{"compound": "perovskite BaTiO3 where K substitutes for 2 Ba and Ta substitutes for 2 Ti, per 8 formula units", "system": "one SQS realization, zero-stress geometry, s.g. Cm", "method": "DD-PBE0 on r²SCAN+rVV10 geometries", "remark": "not checked against measurements", "calculated band gap [eV]": 3.8}
{"compound": "perovskite SrTiO3 with 2 Ca for Sr and 2 Hf for Ti in 8 formula units", "system": "one quasi-random cell, stress-free, space group P1", "method": "DFT-LDA", "remark": "not checked against measurements", "calculated band gap [eV]": 2.4}